r²SCAN+U+rVV10 gives SrCoCl$_4$ in I4$_1$/a, tetragonal an avg. Bader vol. (Sr) of 18.2 Å3, an avg. Bader vol. (Co) of 12.2 Å3 and an avg. Bader vol. (Cl) of 29.8 Å3.
r2SCAN gives Ta$_3$Fe$_8$Pt in R3m, rhombohedral an avg. Bader vol. (Ta) of 14.5 Å3, an avg. Bader vol. (Fe) of 11.9 Å3 and an avg. Bader vol. (Pt) of 19.6 Å3.
r²SCAN+rVV10 predicts that HgTcO$_4$F in C2/m, monoclinic has an avg. Bader vol. (Hg) of 18.8 Å3, an avg. Bader vol. (Tc) of 11.1 Å3, an avg. Bader vol. (O) of 16.8 Å3 and an avg. Bader vol. (F) of 16.7 Å3.
r²SCAN+rVV10 gives Y$_2$MgTe$_4$ in C2/m, monoclinic an avg. Bader vol. (Y) of 16.3 Å3, an avg. Bader vol. (Mg) of 6.8 Å3 and an avg. Bader vol. (Te) of 46.1 Å3.